We ran DFT (r2SCAN) on YIrPdSi2 (space group I-4m2, No. 119) and found that its nearest neighbours (Si–Si) is 2.37 Å, its nearest neighbours (Ir–Si) is 2.42 Å, its nearest neighbours (Pd–Si) is 2.42 Å and its nearest neighbours (Y–Si) is 3.12 Å.
When ReOBr4 (space group I4/m, No. 87) is calculated with r2SCAN+rVV10, the electrons per atom (filled shells, Re 5d) is 4.7, the band centre from the Fermi level (filled shells, Re 5d) is -4.40 eV, the electrons per atom (filled shells, O 2p) is 4.7, the band centre from the Fermi level (filled shells, O 2p) is -5.76 eV, the electrons per atom (filled shells, Br 4p) is 5.2 and the band centre from the Fermi level (filled shells, Br 4p) is -2.31 eV.
We ran DFT (r2SCAN) on MgIrGa2 (space group P2_1/c, No. 14) and found that its energy above hull is 0.0 meV/atom, its cohesive energy is 4.18 eV/atom, its density is 8.97 g/cm³ and its formation energy with spin-orbit coupling is -0.541 eV/atom.
We ran DFT (r2SCAN) on Ti2MnFe (space group P4/mmm, No. 123) and found that its colour CIELAB (L*) is 78, its colour CIELAB (a*) is 0.00, its colour CIELAB (b*) is -1 and its colour CIELAB (C*) is 1.
We ran DFT (r2SCAN) on Th2Cr2C3 (space group C2/m, No. 12) and found that its energy of formation is -0.24 eV/atom.
We ran DFT (r2SCAN) on Zr3Sn (space group Cmcm) and found that its reflectance (450 nm) is 50 %, its reflectance (550 nm) is 53 %, its reflectance (633 nm) is 54 % and its reflectance (650 nm) is 54 %.
When Ba4Sr2Ca5 (space group Pbam) is calculated with DFT (r2SCAN), the states at the Fermi level per eV per atom of its element (Ba 5d) is 0.91, the states at the Fermi level per eV per atom of its element (Sr 4d) is 0.60 and the states at the Fermi level per eV per atom of its element (Ca 3d) is 0.49.
When TlCoCl4 (space group P-1, No. 2) is calculated with r2SCAN+U+rVV10, the mean Bader charge (Tl) is 0.81 e, the mean Bader charge (Co) is 1.39 e and the mean Bader charge (Cl) is -0.55 e.